First-principles data

[PBEsol] BiPtBa in P-6m2: density of states N(E) averaged over approximately E_F ± 0.4 eV = 0.644 states/eV per atom
[PBEsol] TiCoPdGa in I-4m2: density of states N(E) averaged over approximately E_F ± 0.4 eV = 0.599 states/eV per atom
[r2SCAN] Ir2Ta (101) in I4_1/amd, thickness t = 7.7 Å: vacuum work function = 4.6 eV
[HSEsol] ZnTe in Pmmn, (010) surface, 6.6 Å film: ionization energy = 5.8 eV; vs observed: ZnTe (phase not stated): ionisation energy 5.76 eV (photothreshold)
[vdW-DF3-opt1] Hf3PTe3 in P2_1/m, iodine substituting for tellurium (4-fold site), sublattice concentration 1/12: density of states N(E) averaged over approximately E_F ± 0.4 eV = 0.395 states/eV per atom
[PBEsol] Pb4SSe3 (100) in P2_1/m, thickness t = 8.6 Å: surface energy σ = 0.3 J m-2
[r2SCAN] Pt3WRe2Hf6 in Cmmm: density of states N(E) averaged over approximately E_F ± 0.4 eV = 0.486 states/eV per atom, G_VRH = 81.83 GPa, VRH-averaged elastic modulus E = 216.2 GPa, energy of mixing ΔE_mix (reference states: Hf2RePt and Hf2WPt, both in space group P4/mmm) = -1.436 meV per atom, Poisson's ratio (Voigt–Reuss–Hill average) = 0.321, v_L (polycrystal) = 4.251 km/s
[PBEsol] Al3ZnAg4La2 in C222, silicon substituting for aluminum (4-fold site), sublattice concentration 1/9: density of states N(E) averaged over approximately E_F ± 0.4 eV = 0.627 states/eV per atom